Calculated properties

With HSE06+D3(BJ), we obtain for SrLa2O4 (C2/m) a calculated smallest direct gap of 3.927 eV.
With HSE, we obtain for ordered Si$_{0.5}$Ge$_{0.3}$Sn$_{0.2}$ (R3m, No. 160) (remark: doubtful) a calculated smallest direct gap of 0.240 eV.
With GGA-PBEsol, we obtain for pyrite-type TiO$_2$ (Pa$\bar{3}$, No. 205) a calculated smallest direct gap of 1.778 eV. As measured, TiO2 (anatase, I41/amd) has a smallest direct gap of 3.5 eV.
With GLLB-SC, we obtain for Hf$_2$N$_2$S (P$\bar{3}$m1, No. 164) (+1.5% uniaxial strain along [0001]) a calculated smallest direct gap of 3.129 eV.